Calculated properties

Task: estimate the r2SCAN+SOC result for Ag₂O₁₂P₄Sr (P4/nbm, #125).
Answer: spin splitting of the valence band 0.00 meV, linear spin-splitting coefficient for holes 0.00 eV Å, magnitude of the conduction-band spin splitting 0.00 meV and spin-splitting parameter α of the conduction band 0.00 eV Å

Q: What does r²SCAN give for YCrFeSi2 (I-4m2)?
A: The E_f is -0.5 eV per atom.

Task: estimate the r²SCAN result for Mg₄Y₃ (I4/mmm, #139).
Answer: unscreened Drude plasma energy 3.96 eV, smallest principal value of unscreened ħω_p 3.09 eV, lowest volume plasmon energy E_p 11.44 eV, −ε_1/ε_2 at 633 nm 0.42, solar absorptance of an opaque sample 38 % and light transmittance τ_v of a 10 nm layer 29 %

Q: What does r²SCAN give for CuGaMgRu (Pmmm, #47)?
A: The 44 component of the elastic stiffness tensor in Voigt notation is 48.5 GPa, the 55 component of the elastic stiffness tensor in Voigt notation is 92.8 GPa and the 66 component of the elastic stiffness tensor in Voigt notation is 118 GPa.

Q: What does r²SCAN give for As₆NiPd (C2/m, #12)?
A: The cell volume per atom is 19 Å^3/atom.

Task: estimate the r²SCAN result for WRu5 (Amm2).
Answer: mean W Bader volume 13.3 Å³ and mean Ru Bader volume 14.0 Å³

Task: estimate the r²SCAN result for F₄InTl (C2/c, #15).
Answer: cell volume per atom 17 Å^3/atom

Task: estimate the r2SCAN+U+rVV10 result for NiPNO5 (Pmn21).
Answer: Weiss temperature -7.0 K

Q: What does r²SCAN give for LiTlF4 (I41/a)?
A: The average net Bader charge per Li atom is 0.92 e, the average net Bader charge per Tl atom is 2.00 e and the average net Bader charge per F atom is -0.73 e.

Q: What does r²SCAN give for AgBPdPt (R3m, #160)?
A: The calculated band gap with SOC is 0.00 eV.

Q: What does r²SCAN give for HfTiMoZn (P4mm)?
A: The lightness in the CIE L*a*b* color space is 74, the CIE a* is 2, the CIELAB b* is -5 and the colour coordinate C* (CIELAB) is 5.

Task: estimate the r²SCAN result for ordered Zr₂.₅Ti₀.₅In₂ (P4/mmm, #123).
Answer: spectral position of the reflectivity minimum 460 nm and dip reflectance 45 %

Q: What does r2SCAN+SOC give for Ca₂FePt₂ (Immm, #71)?
A: The magnetocrystalline anisotropy K is 7.76 MJ/m³ and the magnetic anisotropy energy (MAE) is 5.0 meV per magnetic atom.

Q: What does r²SCAN give for Al6Am4O12Se (I-43m)?
A: The cell volume per atom is 17 Å^3/atom.

Q: What does r²SCAN give for Y5CoSe4 (I4/m)?
A: The principal EFG component V_zz at the Co site is -10.9 ×10²¹ V/m², the EFG asymmetry parameter η at the Co site is 0.05, the magnitude of C_Q(Co) is 111 MHz, the highest Co NQR frequency is 23.7 MHz, the principal EFG component V_zz at the Se site is -3.94 ×10²¹ V/m² and the EFG asymmetry parameter η at the Se site is 0.81.

Task: estimate the HSE result for Cl₆CoRbSb (P312, #149).
Answer: calculated band-gap energy 3.5 eV